{"formula": "CaCoSb2", "sg": "P4/nmm", "case": "(101) surface, 7.8 Å film", "xc": "HISS", "magnetization M [μB per atom]": 0.56}
{"formula": "Pd7La", "sg": "No. 225", "case": "Zr dopant on a La site, 1 in 4", "xc": "LDA", "remark": "doubtful: it includes the strain energy of another functional's geometry", "substitutional energy [eV]": -0.64}